- Si replacing Ta at the (10-12) twin boundary in TaN with the WC structure, substituting on the most compressed Ta site, one solute atom per 0.69 nm²: r2SCAN meta-GGA (remark: not checked against measurements) segregation energy from a substitutional site in bulk TaN (negative if bound) -0.06 eV